compound	space group	functional	result
elpasolite Cs2NaBiBr6	-	PET-MAD-S 1.6+D3(BJ) (machine-learned potential)	volume per atom 37 Å3/atom
VCoNiSi3	R3m, rhombohedral	GGA-PBEsol	volume per atom 13 Å3/atom
KHgN3O6	R3, rhombohedral	HSE06+BSE	binding energy of the lowest Q = 0 exciton 2.095 eV; energy of the lowest optically active exciton 2.673 eV
WTa2S4Se2	P-6m2, hexagonal	rev-vdW-DF2	E_f -1.0 eV/atom